First-principles data

perovskite-type LuRh₃B(111) surface | PBE | γ_surf: 2.1 J m-2
AlN: AlN with 1 C, 1 Sc and 3 H added, and 1 Al removed, structure ecbf4f | r2SCAN | energy relative to the initial configuration: -3.97 eV
PrPt (Cmcm) | r2SCAN | formation enthalpy: -1.2 eV per atom [lab value: formation enthalpy = -1.072 eV/atom (298 K, high temperature calorimetry)]
SrCuSi(101̄2) surface (P6₃/mmc) | r2SCAN | γ_surf: 0.8 J m-2
boron-doped diamond (C) with [B] = 10^20.38 cm⁻³ grown at 1700 °C | VASP (PBEsol) | log10 p (cm^-3): 20.38 | supersaturation Δμ: 0.0469 eV
RbY(SO₄)₂ (P3̄m1) | r2SCAN | formation enthalpy: -2.3 eV per atom
BaGdSb (I4/mmm) | r²SCAN+rVV10 | maximum on-site magnetic moment: 7.57 Bohr magnetons | magnetization: 0.89 T | Fermi-level spin polarization magnitude: 49 % | ferromagnetic stabilization energy relative to the lowest competing magnetic order: 12 meV per magnetic atom
Ba₂MnIrSi₂ (P4̄m2) | r2SCAN | theoretical band gap Eg: 0.0 eV
NaGaH2 (P3121) | HSE06 | theoretical direct band gap: 2.69 eV
Ca₃IrC (Immm) | r²SCAN+rVV10 | net magnetic moment μ: 0.0 μ_B/atom
beryllium-doped GaAs containing 50 mol% GaP, with a dopant concentration of 10^18.55 cm⁻³, after growth in 10^−1 bar of hydrogen at 800 °C and anion share 0.57 followed by annealing at 550 °C | HSE (33% exact exchange) defect energies in mass action | log10 p (cm^-3): 18.55 | log₁₀ of the concentration of compensating charges in cm⁻³: 14.1
LuAsTe (Cmcm) | PBE | volume: 30 Å^3/atom
GaAlO3 (R3c) | r2SCAN | temperature derivative of the energy gap near 300 K at constant lattice parameters, from r2SCAN lattice dynamics: -0.531 meV/K
InSnF3 (P212121) | optB86b-vdW | volume: 19 Å^3/atom
CeCuAs₂ (P4/nmm) | HSE06 | theoretical band gap Eg: 0.0 eV
ZnSe doped to 10^16 cm⁻³ with lithium, grown at 780 °C in 10^−1 bar of hydrogen with the anion chemical potential a fraction 1 of the way from the anion-poor to the anion-rich limit, and subsequently annealed at 500 °C | Our DFT code (r²SCAN) | log10 p (cm^-3): 17.38 | log₁₀ of the solubility C_sol in cm⁻³: 20.11 | supersaturation Δμ: -1.29 eV
CsLaO₂(0001) surface (P3̄m1) | HSE06, with the vacuum from r²SCAN | HSE06 ionisation potential (IP): 2.15 eV | electron affinity χ calculated with HSE06: -0.17 eV
Tl₃PaSe₄ (I4̄3m) | HSE06 | theoretical direct band gap: 1.33 eV
Th₃In (Pm3̄m) | PBE | net magnetic moment μ: 0.0 μ_B/atom
Ca₂SnS₄ (Cmmm) | r2SCAN | net magnetic moment μ: 0.0 μ_B/atom
Li₂MgGeO₄ (Pc) | r2SCAN | volume: 11 Å^3/atom
BaTiN2 (P4/nmm) | PBEsol | formation enthalpy: -1.4 eV per atom
LaCu2Sn2 (P4/nmm) | r2SCAN | net magnetic moment μ: 0.0 μ_B/atom
In2O3: In2O3 with 1 N and 2 Sn added, and 2 In removed, in charge state +1, structure 71b413 | Our DFT code (PBEsol) | energy relative to the initial configuration: 1.61 eV